Calculated properties

With RPBE//PBE0-D3(BJ), we obtain for the gas-phase reaction Si(CH3)3(N(C(CH3)(NCH3))(CH3)) → Si(CH3)(N(C(CH3)(NCH3))(CH3)) + C2H6 (remark: not checked against measurements) a reaction enthalpy at 298 K of 106.8 kJ/mol.

Calculations on the gas-phase reaction H2O + SiH(NH2)3 → H2 + Si(OH)(NH2)3 (second reactant: a molecular model of a hydride on nitride; surface modeled: silicon nitride) with r2SCAN-D4//ωB97X-D3(BJ) (remark: not checked against measurements) yield a reaction enthalpy at 298 K of -114.1 kJ/mol.